Simulation summary

one-shot HSE06 on r2SCAN+rVV10 orbitals and geometries run on antipolar o-HfO2 (001) film (Pbca, freestanding, 6 cation layers thick), indices based on a 10.0 × 5.2 × 5.0 Å unit cell, no adsorbates, 2 Al_Hf + 1 V_O per 52 Å² cell, dopants at the slab center (remark: not checked against measurements; the doped film is only metastable) finished: Al incorporation energy with corundum as the source and monoclinic HfO2 as the sink = 1.358 eV per Al